Computed values

bare Ru(0001), reaction HfCp(NMe2)3 → Hf(C5H5)(NMe2)2* + NMe2* (HfCp(NMe2)3 = (cyclopentadienyl)tris(dimethylamido)hafnium) at a full inhibitor layer of hexafluoroacetylacetone (enol) (bound by Hhfac → C5HO2F6* + ½ H2; 2.5 per nm²), 1.57 nm² cell / optB88-vdW//r2SCAN+rVV10 (remark: not checked against measurements; from a constrained structure, not a true saddle; the inhibitors move aside, over an unknown barrier) / energy of the transition state with respect to the separated reactants: 1.75 eV / energy barrier with respect to the adsorbed state: 2.80 eV / increase in TS energy caused by the inhibitor, relative to the uninhibited surface, each at its best site: 3.46 eV
Si28B6P4O75 model of BPSG with three B and two P for every 14 Si, reaction P=O + NH3 → P(NH2)-OH of one molecule with one P=O bond, at one 1.45 Å bond picked for a low transition state, with the attacked P bonded to O at 1.45, O at 1.56, O at 1.57 and O at 1.58 Å, and the double bond's O to P at 1.45 Å, the 1st of 2 such / rev-vdW-DF2 on r2SCAN+rVV10 geometries (remark: barely checked against measurements; the glass is a bond-switching model; probably about 0.2 eV too low, to judge by coupled cluster on molecules) / relative TS energy ΔE_TS (w.r.t. the gas-phase reactant and guest-free glass): 0.86 eV / activation energy relative to the molecule's lowest-energy state next to the bond: 1.33 eV
amorphous Ta2O5 surface with an OH density of 4.7 nm⁻², reaction [C2H3O2]H* + Ru(EtCp)2 → [C2H3O2]Ru(EtCp)* + EtCpH (Ru(EtCp)2 = bis(ethylcyclopentadienyl)ruthenium) at a full inhibitor layer of acetic acid (bound by AcOH + OH* → C2H3O2* + H2O; 3.9 per nm²), less one molecule per cell,, slab cell with a surface area of 1.27 nm² / optB88-vdW//r2SCAN+rVV10 (remark: not checked against measurements; from a constrained structure, not a true saddle; one patch of a glass that a learned potential made; the slab has a lower form) / energy of the transition state with respect to the separated reactants: 0.67 eV / energy barrier with respect to the adsorbed state: 2.37 eV
amorphous Al2O3 surface with an OH density of 7.2 nm⁻², reaction O-H* + MoO2Cl2 → O-MoO2Cl* + HCl at a full inhibitor layer of ethanol (bound by EtOH + OH* → C2H5O* + H2O; 5.4 per nm²), slab cell with a surface area of 1.11 nm² / rev-vdW-DF2//r2SCAN+rVV10 (remark: not checked against measurements; one patch of a glass that a learned potential made; the slab has a lower form) / energy of the transition state with respect to the separated reactants: -0.05 eV / energy barrier with respect to the adsorbed state: 0.60 eV / ΔE_rxn (separated reactants → adsorbed products): -0.09 eV / ΔE, separated reactants → separated products: -0.39 eV
clean Mo(110), reaction [C4H10O3P]* + Mo(PhEt)2 → [C4H10O3P]Mo(PhEt)* + PhEt (Mo(PhEt)2 = bis(ethylbenzene)molybdenum) at a full inhibitor layer of butylphosphonic acid (bound by BuPO3H2 → PC4H10O3* + ½ H2; 5.9 per nm²), slab cell with a surface area of 1.54 nm² / optB88-vdW//r2SCAN+rVV10 (remark: not checked against measurements; a structure isn't fully relaxed; from a constrained structure, not a true saddle) / energy of the transition state with respect to the separated reactants: 6.68 eV / energy barrier with respect to the adsorbed state: 7.38 eV
amorphous HfO2 with 6.7 OH per nm², reaction Hf(NMe2)4 → HfC8H24N4(H)* (in which the surface's O-H bond parts, with what it took from the surface in brackets; Hf(NMe2)4 = tetrakis(dimethylamido)hafnium) at a full inhibitor layer of hexafluoroacetylacetone (enol) (bound by Hhfac + OH* → C5HO2F6* + H2O; 2.5 per nm²), 1.19 nm² cell / optB88-vdW//r2SCAN+rVV10 (remark: not checked against measurements; an unconfirmed saddle; one patch of a glass that a learned potential made) / energy of the transition state with respect to the separated reactants: -0.05 eV / energy barrier with respect to the adsorbed state: 0.86 eV / increase in TS energy caused by the inhibitor, relative to the uninhibited surface, each at its best site: 2.23 eV
amorphous Si:H at 10 at.% H concentration (cell composition H12Si108), reaction Si-H + HF → Si-F + H2 of one molecule with one Si-H bond, at one 1.49 Å bond picked for a low transition state, with the attacked Si bonded to H at 1.49, H at 1.49, Si at 2.30 and Si at 2.30 Å, and the leaving H to Si at 1.49 Å, the 1st of 2 such / rev-vdW-DF2 on r2SCAN+rVV10 geometries (remark: barely checked against measurements; a learned potential made the glass; other bonds change too; some cells of the glass have a lower form; probably about 0.2 eV too low, to judge by coupled cluster on molecules; the highest of 2 saddles) / relative TS energy ΔE_TS (w.r.t. the gas-phase reactant and guest-free glass): 0.94 eV
amorphous SiO2 surface with an OH density of 4.1 nm⁻², reaction [C11H19O2]* + Mo(CO)6 → [C11H19O2]Mo(CO)5* + CO at a full inhibitor layer of 2,2,6,6-tetramethyl-3,5-heptanedione (enol) (bound by Hthd + OH* → C11H19O2* + H2O; 1.4 per nm²), less one molecule per cell,, slab cell with a surface area of 1.45 nm² / optB88-vdW//r2SCAN+rVV10 (remark: not checked against measurements; from a constrained structure, not a true saddle; one patch of a glass that a learned potential made; the slab has a lower form) / energy of the transition state with respect to the separated reactants: 1.73 eV / energy barrier with respect to the adsorbed state: 2.78 eV
amorphous carbon-doped silicon oxide (SiCOH) with a methyl/Si molar ratio of unity (represented by Si22C22O33H66), reaction Si-O + HF → Si-F + H-O of one molecule with one Si-O bond, at a typical Si–O–Si linkage of 150°, breaking bond 1.62 Å, target Si bonded to 3 O and 1 C, leaving O to 2 Si / rev-vdW-DF2 on r2SCAN+rVV10 geometries (remark: barely checked against measurements; the glass is a bond-switching model; probably about 0.2 eV too low, to judge by coupled cluster on molecules) / relative TS energy ΔE_TS (w.r.t. the gas-phase reactant and guest-free glass): 0.86 eV / activation energy relative to the molecule's lowest-energy state next to the bond: 1.31 eV
Si30C10O55H30 model of organosilicate glass (SiCOH) with a methyl-to-silicon ratio of 1:3, reaction Si-CH3 + H2 → Si-H + CH4 of one molecule with one Si-CH3 bond, minimum over the sampled bonds of this type / r2SCAN on r2SCAN+rVV10 geometries (remark: barely checked against measurements; the glass is a bond-switching model; probably about 0.2 eV too low, to judge by coupled cluster on molecules) / relative TS energy ΔE_TS (w.r.t. the gas-phase reactant and guest-free glass): 2.83 eV
SiBCN glass (H atomic fraction 8%, model stoichiometry Si28B24N54C8H10), reaction Si-N + NH3 → Si-NH2 + H-N of one molecule with one Si-N bond, attack at the Si of one SiN4 unit, 1.75 Å bond taken as typical, leaving N shared by 3 Si at 99° and 125° to this bond / rev-vdW-DF2 on r2SCAN+rVV10 geometries (remark: barely checked against measurements; the glass is a bond-switching model; this glass's gap and easiest reactions may be those of defects; probably about 0.2 eV too low, to judge by coupled cluster on molecules; the attacked bond doesn't fully break) / relative TS energy ΔE_TS (w.r.t. the gas-phase reactant and guest-free glass): 3.90 eV / activation energy relative to the molecule's lowest-energy state next to the bond: 4.54 eV
clean Cu(111), reaction Ru(EtCp)2 → C14H17Ru* + H* (by C-H scission; Ru(EtCp)2 = bis(ethylcyclopentadienyl)ruthenium) at a full inhibitor layer of hexafluoroacetylacetone (enol) (bound by Hhfac → C5HO2F6* + ½ H2; 2.7 per nm²), slab cell with a surface area of 1.48 nm² / optB88-vdW//r2SCAN+rVV10 (remark: not checked against measurements; the inhibitors move aside, over an unknown barrier) / energy of the transition state with respect to the separated reactants: 0.89 eV / energy barrier with respect to the adsorbed state: 1.68 eV / increase in TS energy caused by the inhibitor, relative to the uninhibited surface, each at its best site: 0.72 eV / ΔE_rxn (separated reactants → adsorbed products): 0.38 eV